## Ra7Ba25O32 (space group P-6m2)
r²SCAN results
bulk modulus: 73 GPa

## ordered K0.5Na0.5LaVO4 (space group P4mm)
r²SCAN results
shear modulus: 44 GPa
Young's modulus: 112 GPa

## SrNb2Se4 (space group Pbcm)
r2SCAN+rVV10 results
net magnetic moment: 0.00 μB/atom

## KCu3O4 (space group P4/mmm), (001) face
r2SCAN+U results
surface energy: 0.29 J/m2

## BaNbF7 (space group Pa-3)
r²SCAN results
density: 4.97 g/cm³
energy above competing phases: -133 meV/atom
cohesive energy: 5.38 eV/atom

## K2ZrO3 (space group Pnma)
r²SCAN results
formation energy: -2.69 eV/atom

## PbBi2O4 (space group P1)
optB86b-vdW results
net magnetic moment: 0.00 μB/atom

## LiAuO2 (space group C2/m), (20-1) surface
r²SCAN results
surface energy: 0.46 J/m2

## TaNiPt (space group Ama2)
r²SCAN results
bulk modulus: 250 GPa

## SiC (space group P6_3)
r²SCAN results
bulk modulus: 222 GPa
experiment: SiC (β, F-43m): bulk modulus = 220 GPa

## Sr2Si2H7 (space group P-3)
r²SCAN results
electronic permittivity by r2SCAN: 4.27

## MgZr2N3 (space group Pnma), (101) surface
r²SCAN results
work function: 2.39 eV

## Mg3CrN4 (space group P-43m)
r2SCAN+rVV10 results
formation energy: -0.84 eV/atom

## Ti17Ta3PtAu11C16 (space group P3m1), (0001) face
the study of adsorption in BEEF-vdW (on RPBE's structures) results
spread of the adsorption energy of H over BEEF-vdW's ensemble: 0.14 eV
spread of the adsorption energy of OH over BEEF-vdW's ensemble: 0.19 eV
spread of the adsorption energy of H less that of OH over BEEF-vdW's ensemble: 0.21 eV

## CaZn(CO3)2 (space group P-4n2)
r²SCAN results
bulk modulus: 67 GPa

## K2BaV2(PO4)4 (space group C2/m)
r2SCAN+U results
shear modulus: 32 GPa
Young's modulus: 80 GPa